Computed values

V_O + F near the interface of a-Al2O3 on bixbyite In2O3(001), 7.3 Å into the bixbyite In2O3 from interface 1; HSE06 (remark: one site in one model; not checked against measurements); binding energy (positive if bound) relative to interstitial F 7.2 Å into the bixbyite In2O3 (Fermi level at the VBM of bixbyite In2O3): 3.27 eV